Computed values

## chalcopyrite MgSiN2 (I-42d), -1.6% uniaxial strain along [001]
PBEsol results
strain energy: 0.607 meV per atom
uniaxial tensile stress (negative in compression): -1.123 GPa

## Mo-Ir-Co compound Mo2IrCo (P3m1)
MACE-MPA-0 (machine-learned potential) results
second-order elastic constant C11: 314.1 GPa
second-order elastic constant C12: 230.6 GPa
second-order elastic constant C13: 126.8 GPa
second-order elastic constant C33: 363.4 GPa
second-order elastic constant C44: 0.50 GPa